| compound | space group | case | theory | result |
|---|---|---|---|---|
| intermetallic RhCo₇ | Fm-3m | +3% biaxial strain in the (001) plane | DFT (r2SCAN) | density of states within about 0.2 eV of the Fermi level 0.741 states/eV per atom; spin polarisation near the Fermi level -63.99 %; largest spin moment on one atom 2.019 μB |
| vanadium platinum germanide (VPt₄Ge₃) | I4/mmm | - | DFT (PBEsol) | density of states within about 0.2 eV of the Fermi level 0.770 states/eV per atom; spin polarisation near the Fermi level 34.85 %; largest spin moment on one atom 1.212 μB; magnetocrystalline anisotropy (positive for an easy axis) -0.124 meV/atom; magnetocrystalline anisotropy per volume (positive for an easy axis) -1.300 MJ/m³; orbital moment of the most magnetic element 0.124 μB |
| intermetallic YCo | Cmcm | -1% uniaxial strain along [100] | WC | density of states within about 0.2 eV of the Fermi level 0.924 states/eV per atom; mean Fermi velocity 1.745 10⁵ m/s; energy relative to the unstrained cell 0.231 meV/atom; uniaxial stress, positive in tension -0.533 GPa |
| ZrSnS₂Se₂ | C2/m | - | vdW-DF3-opt2 | density of states within about 0.2 eV of the Fermi level 0.208 states/eV per atom |
| intermetallic Y₄PdAu₂Zn | R-3m | - | r2SCAN+SOC | density of states within about 0.2 eV of the Fermi level 0.517 states/eV per atom |
| intermetallic ZnCu₄In | F-43m | on the lattice of MgCu4In | vdW-DF-cx | density of states within about 0.2 eV of the Fermi level 0.420 states/eV per atom |
| TaSbRh6 | P4/mmm | -3.6% uniaxial strain along [110] | rMS-RPBEl | density of states within about 0.2 eV of the Fermi level 0.556 states/eV per atom |
| tantalum antimonide (Ta₃Sb₄) | I4/mmm | - | LAK | density of states within about 0.2 eV of the Fermi level 0.426 states/eV per atom |